First-principles data

[LDA] Cd1 Ni2 Pt3 (P4/mmm, no. 123): volume per atom = 13.8 Å3/atom
[PBEsol] Ag1 In1 N2 Ti4 (P-6m2, no. 187): volume per atom = 13.6 Å3/atom